Calculated properties

With Boltzmann equation in r2SCAN+rVV10, we obtain for KNaAl2Sb8 (space group Pmn21) (temperature: 300) a direction-averaged lattice contribution to the thermal conductivity at 300 K from Boltzmann transport theory at the r2SCAN level of 0.89 W/m·K, a r2SCAN BTE phonon thermal conductivity κph in the direction of poorest heat conduction at 300 K of 0.42 W/m·K, a highest-to-lowest directional ratio of lattice thermal conductivity κl at 300 K obtained by solving the BTE with r2SCAN force constants of 4.23, a r2SCAN BTE mode-averaged phonon linewidth normalized by frequency at 300 K of 2.82 % and a coherence fraction κC/(κP + κC) at 300 K from r2SCAN BTE calculations of 11.03 %.
With Boltzmann equation in r2SCAN, we obtain for Ge9O3N10 (space group No. 11) (temperature: 300) a direction-averaged lattice contribution to the thermal conductivity at 300 K from Boltzmann transport theory at the r2SCAN level of 21.92 W/m·K, a lattice thermal conductivity along the least conductive direction at 300 K (r2SCAN) of 8.41 W/m·K, a κL,max/κL,min (r2SCAN, 300 K) of 5.7, a mean fractional phonon linewidth ⟨Γ/ω⟩ at T = 300 K from r²SCAN of 0.4 % and a coherence fraction κC/(κP + κC) at 300 K from r2SCAN BTE calculations of 1.68 %.
Calculations on Au3SbS3 (space group No. 161) (temperature: 300) with Boltzmann equation in r2SCAN+rVV10 yield a direction-averaged lattice contribution to the thermal conductivity at 300 K from Boltzmann transport theory at the r2SCAN level of 1.08 W/m·K, a r2SCAN BTE phonon thermal conductivity κph in the direction of poorest heat conduction at 300 K of 0.93 W/m·K, a highest-to-lowest directional ratio of lattice thermal conductivity κl at 300 K obtained by solving the BTE with r2SCAN force constants of 1.49, a r2SCAN BTE mode-averaged phonon linewidth normalized by frequency at 300 K of 1.55 % and a coherence fraction κC/(κP + κC) at 300 K from r2SCAN BTE calculations of 8.49 %.
Calculations on Mo2SnO8 (space group No. 14) (temperature: 300) with Boltzmann equation in r2SCAN+rVV10 yield a direction-averaged lattice contribution to the thermal conductivity at 300 K from Boltzmann transport theory at the r2SCAN level of 5.81 W/m·K, a lattice thermal conductivity along the least conductive direction at 300 K (dispersion-corrected r2SCAN) of 1.52 W/m·K, a highest-to-lowest directional ratio of lattice thermal conductivity κl at 300 K obtained by solving the BTE with r2SCAN force constants of 5.83, a r2SCAN+vdW average phonon linewidth-to-frequency ratio at 300 K of 1.8 % and a coherence fraction κC/(κP + κC) at 300 K from r2SCAN BTE calculations of 7.00 %.
Calculations on InKSb4 (space group No. 62) (temperature: 300) with Boltzmann equation in r2SCAN yield a direction-averaged lattice contribution to the thermal conductivity at 300 K from Boltzmann transport theory at the r2SCAN level of 1.17 W/m·K, a r2SCAN BTE phonon thermal conductivity κph in the direction of poorest heat conduction at 300 K of 0.52 W/m·K, a highest-to-lowest directional ratio of lattice thermal conductivity κl at 300 K obtained by solving the BTE with r2SCAN force constants of 4.72, a r2SCAN BTE mode-averaged phonon linewidth normalized by frequency at 300 K of 1.99 % and a coherence fraction κC/(κP + κC) at 300 K from r2SCAN BTE calculations of 6.73 %.
Calculations on Al2Si5C5N2 (space group No. 160) (temperature: 300, grain: 20) with Boltzmann equation in r2SCAN+rVV10 yield a direction-averaged lattice contribution to the thermal conductivity at 300 K from Boltzmann transport theory at the r2SCAN level of 244.44 W/m·K, a r2SCAN BTE phonon thermal conductivity κph in the direction of poorest heat conduction at 300 K of 179.20 W/m·K, a highest-to-lowest directional ratio of lattice thermal conductivity κl at 300 K obtained by solving the BTE with r2SCAN force constants of 1.55, a r2SCAN BTE mode-averaged phonon linewidth normalized by frequency at 300 K of 0.15 %, a coherence fraction κC/(κP + κC) at 300 K from r2SCAN BTE calculations of 0.38 % and a mean phonon thermal conductivity κph at 300 K and 20 nm grain size calculated using r2SCAN with van der Waals corrections of 29.4 W/m·K.
With Boltzmann equation in r2SCAN, we obtain for ordered InAs0.5P0.5 (space group No. 122) (temperature: 300) a direction-averaged lattice contribution to the thermal conductivity at 300 K from Boltzmann transport theory at the r2SCAN level of 39.06 W/m·K, a r2SCAN BTE phonon thermal conductivity κph in the direction of poorest heat conduction at 300 K of 38.42 W/m·K, a highest-to-lowest directional ratio of lattice thermal conductivity κl at 300 K obtained by solving the BTE with r2SCAN force constants of 1.02, a mean fractional phonon linewidth ⟨Γ/ω⟩ at T = 300 K from r²SCAN of 0.8 % and a coherence fraction κC/(κP + κC) at 300 K from r2SCAN BTE calculations of 0.61 %.
Calculations on Mo3Te2Se4 (space group C2/c) (temperature: 300) with Boltzmann equation in r2SCAN+rVV10 yield a direction-averaged lattice contribution to the thermal conductivity at 300 K from Boltzmann transport theory at the r2SCAN level of 21.07 W/m·K, a r2SCAN BTE phonon thermal conductivity κph in the direction of poorest heat conduction at 300 K of 2.01 W/m·K, a highest-to-lowest directional ratio of lattice thermal conductivity κl at 300 K obtained by solving the BTE with r2SCAN force constants of 15.26, a r2SCAN BTE mode-averaged phonon linewidth normalized by frequency at 300 K of 0.36 % and a coherence fraction κC/(κP + κC) at 300 K from r2SCAN BTE calculations of 0.40 %.
With Boltzmann equation in r2SCAN+rVV10, we obtain for TaAu3Te4 (space group No. 215) (temperature: 300) a direction-averaged lattice contribution to the thermal conductivity at 300 K from Boltzmann transport theory at the r2SCAN level of 1.84 W/m·K, a r2SCAN BTE phonon thermal conductivity κph in the direction of poorest heat conduction at 300 K of 1.84 W/m·K, a highest-to-lowest directional ratio of lattice thermal conductivity κl at 300 K obtained by solving the BTE with r2SCAN force constants of 1.00, a r2SCAN BTE mode-averaged phonon linewidth normalized by frequency at 300 K of 3.06 % and a coherence fraction κC/(κP + κC) at 300 K from r2SCAN BTE calculations of 2.66 %.
With Boltzmann equation in r2SCAN, we obtain for Th3As4 (space group I-43d) (temperature: 300) a direction-averaged lattice contribution to the thermal conductivity at 300 K from Boltzmann transport theory at the r2SCAN level of 3.30 W/m·K, a r2SCAN BTE phonon thermal conductivity κph in the direction of poorest heat conduction at 300 K of 3.30 W/m·K, a highest-to-lowest directional ratio of lattice thermal conductivity κl at 300 K obtained by solving the BTE with r2SCAN force constants of 1.00, a r2SCAN BTE mode-averaged phonon linewidth normalized by frequency at 300 K of 0.72 % and a coherence fraction κC/(κP + κC) at 300 K from r2SCAN BTE calculations of 3.83 %. In the lab, it shows a thermal conductivity of 5.44 W/(m K).
With Boltzmann equation in r2SCAN, we obtain for Fr2GeO3 (space group Cmce) (temperature: 300) a direction-averaged lattice contribution to the thermal conductivity at 300 K from Boltzmann transport theory at the r2SCAN level of 0.70 W/m·K, a r2SCAN BTE phonon thermal conductivity κph in the direction of poorest heat conduction at 300 K of 0.43 W/m·K, a highest-to-lowest directional ratio of lattice thermal conductivity κl at 300 K obtained by solving the BTE with r2SCAN force constants of 2.72, a r2SCAN BTE mode-averaged phonon linewidth normalized by frequency at 300 K of 6.08 % and a coherence fraction κC/(κP + κC) at 300 K from r2SCAN BTE calculations of 23.35 %.
Calculations on ReWNbS6 (space group No. 11) (temperature: 300) with Boltzmann equation in r2SCAN+rVV10 yield a direction-averaged lattice contribution to the thermal conductivity at 300 K from Boltzmann transport theory at the r2SCAN level of 57.58 W/m·K, a r2SCAN BTE mode-averaged phonon linewidth normalized by frequency at 300 K of 0.17 % and a coherence fraction κC/(κP + κC) at 300 K from r2SCAN BTE calculations of 0.11 %.